1. ordered ZnSiP$_{0.5}$As$_{1.5}$ (space group C2, no. 5), tellurium-on-phosphorus substitution, 1 in 4: hybrid DFT (HSE06) (remark: doubtful: the k-mesh, or the interpolation on it, may be too coarse) calculated widest gap near the Fermi level 1.634 eV